DFT results

Calculations on the (100) surface of InGa₂As₂Sb (I-4m2) (slab thickness = 4.2 Å) with optPBE-vdW yield a CBM depth below vacuum of 4.19 eV.
With mBEEF, we obtain for Y_Al (q = 0) in YCu₃Al₂ (P6/mmm) (relative to the pure elements, supercell of 54 atoms) (remark: doubtful: it includes the strain energy of another functional's geometry) a formation enthalpy of 2.00 eV.
With r2SCAN, we obtain for La_Sr (q = 0) in SrLaSi₃ (Cmcm) (30 atoms per supercell) an electronic DOS in a window of about ±0.4 eV centered on the Fermi energy of 0.528 states/eV per atom.
Calculations on RbK₃In₄Sb₄H₄ (R3m) with PBEsol yield a me* of 0.07 m_e.
Calculations on Ti₃RhZn₂ (P4mm) with PBEsol yield an electronic DOS in a window of about ±0.4 eV centered on the Fermi energy of 0.769 states/eV per atom.
Calculations on the (10-10) surface of Hf₂CuZn₆ (P-3m1) (slab thickness = 9.2 Å) with r2SCAN+D3(BJ)-ATM+SOC (remark: doubtful: it includes the strain energy of another functional's geometry) yield a γ_surf of 1.71 J/m^2.
With DD-RSH-CAM, we obtain for RbKGe2H6 (Pm) a calculated band-gap energy of 4.28 eV.
Calculations on the (110) surface of Nb₃Ag₂ (I4/mmm) (slab thickness = 7.1 Å) with r2SCAN yield a ⟨dNN⟩ of 2.744 Å, a geometric slab thickness excluding atomic radii of 4.839 Å and a shortest interatomic distance d_min of 2.675 Å.
With r2SCAN, we obtain for Ni2Cu (C2/c) a V/N of 10.8 A^3/atom.
With optB88-vdW, we obtain for S_P in Y₂PTe (R3m) (25% S-doped) an electronic DOS in a window of about ±0.4 eV centered on the Fermi energy of 0.422 states/eV per atom.
Calculations on the (010) surface of NiSn₂ (Pnma) (slab thickness = 8.0 Å) with HISS yield a calculated band-gap energy of 0.00 eV.
With r2SCAN, we obtain for Bi_Re in a sheet of ZrReS₄ (site fraction 1/6) a CBM depth below vacuum of 5.78 eV.